| crystal | case | functional | remark | result |
|---|---|---|---|---|
| one Pt atom on free-standing graphene with a six-atom hole (one ring) whose 6 rim atoms each carry one H | where it lands, in a periodic sheet of 72 atoms | r2SCAN+rVV10 | - | work function (on the atom's side) 4.19 eV |
| initially bare TiN(100), after adsorbing 11.2 F per nm² | 0.71 nm² cell | rev-vdW-DF2//r2SCAN+rVV10 | the slab may be too thin | work function 7.32 eV; change in work function from the unmodified surface 4.14 eV |